Simulation summary

r2SCAN meta-GGA predicts that LiBaF3 (P63/mmc) has a calculated Eg (direct) of 8.19 eV. As measured, LiBaF3 (Pm-3m) has a band gap of 9.8 eV.
GGA-PBE predicts that RbSmO2 (No. 166) (remark: 4f moments left out) has a net spin moment of 0.00 Bohr magnetons per atom.
an optimally tuned hybrid (PBE-based, with a spin-orbit correction) predicts that SnBr3 (R-3) has a calculated Eg,dir − Eg,fund (OT hybrid functional) of 0.24 eV.
an independent-particle absorption spectrum (r²SCAN+U, shifted to HSE06's gap) predicts that FeVO3 (No. 148) (gap: HSE06, wavelength: 589, thickness: 500) has a calculated energy of the absorption threshold above the fundamental gap of 0.23 eV, a spread of the absorption onset energy E_onset between polarisations of 0.13 eV, an absorption coefficient at 589 nm of 7.22 per μm, a maximum theoretical power conversion efficiency (PCE) of a solar absorber layer 500 nm thick of 21.7 %, a refractive index n (λ = 589 nm) of 3.47 and a Δn(589 nm) of 0.223.
GW (G₀W₀@r²SCAN) gives Li2ZnTiO4 (Pmn21) (start: r²SCAN) a calculated band gap of 6.78 eV.
r²SCAN+U+rVV10 predicts that Mn2Ge5O12 (No. 2) has a net spin moment of 0.00 Bohr magnetons per atom.
DD-r²SCANH predicts that MgP2O6 (No. 15) has an energy by which the lowest direct gap exceeds the band gap with the DD-r2SCANH functional of 0.16 eV.
r2SCAN meta-GGA predicts that V2MoO6 (No. 136) has a maximum local magnetic moment of 1.22 μ_B, a μ0M of 0.50 T, an abs((N_↑ − N_↓)/(N_↑ + N_↓)) at EF of 100 % and a ferromagnetic stabilization energy relative to the lowest competing magnetic order of 30 meV per magnetic atom.